DFT results

the reaction CH3C(CH2)C(CH3)CH3* → dmbd* + H* on Ru(10-11), dmbd: 2,3-dimethylbutadiene by optB88-vdW//rev-vdW-DF2 (remark: the same calculation in rev-vdW-DF2 missed its lab check) → ETS − EIS, with the adsorbed reactant as initial state 0.23 eV